DFT results

1. monoclinic BiIn3Se6 in P21/m, (010)-oriented surface, 6.2 Å slab: HSE12 ionisation energy 5.97 eV
2. Pb6Te3SeS2 in Pmmm: DFT (LDA) (remark: doubtful: the cell and its end members may not have kept one structure) mixing enthalpy with respect to Pmmm Pb2TeSe and Pmmm Pb2TeS 6.975 meV per atom
3. MgPd6Ga8 in R-3, (10-11) surface, 11.8 Å film: r2SCAN+SOC (remark: doubtful: it includes the strain energy of another functional's geometry) surface energy σ 1.30 J m-2
4. Y4AgSeS2 in P2/m, Te substituting for S (site 2 of 2), 1 in 8: DFT-r2SCAN DOS near EF (about ±0.4 eV) 0.509 states/eV per atom
5. orthorhombic VWIrRh5 in Amm2: RPA@r2SCAN mixing enthalpy with respect to Amm2 W2IrRh5 and Amm2 V2IrRh5 -8.018 meV per atom
6. tau-MnAl: HSE12s DOS near EF (about ±0.4 eV) 0.365 states/eV per atom, spin polarization near EF -50.64 %, maximum local spin moment 3.918 μ_B [experiment: MnAl (τ, P4/mmm): ordered moment = 1.94 μB (for Mn)]
7. tetragonal PtCu in I41/amd, (001)-oriented surface, 3.8 Å slab: DFT-r2SCAN theoretical VBM–CBM gap 0.00 eV
8. orthorhombic Ga2Al2PAs3 in Amm2, neutral arsenic-site vacancy (site 1 of 2), cell size N_atoms = 32: r2SCAN0 theoretical E_gap (HOMO-LUMO) 0.000 eV
9. monoclinic GeSi3C3Sn in Pm, antimony-for-tin substitution, 1 of 4 replaced: r2SCAN+SOC DOS near EF (about ±0.4 eV) 0.078 states/eV per atom
10. triclinic Al5In2GaSb4As4 in P1: PBEsol+D3(BJ) (remark: doubtful: it includes the strain energy of another functional's geometry) mixing enthalpy with respect to Cm Al5Ga3Sb4As4 and Cm Al5In3Sb4As4 2.967 meV per atom
11. orthorhombic Nb6WIr in Amm2, tin-for-niobium substitution (site 2 of 4), doped with 8.33% tin: DFT-r2SCAN DOS near EF (about ±0.4 eV) 0.706 states/eV per atom
12. tetragonal PdTl2Br2Cl4 in I4/mmm, (101)-oriented surface, 11.3 Å slab: r2SCAN+rVV10 (remark: doubtful: it includes the strain energy of another functional's geometry) surface energy σ 0.17 J m-2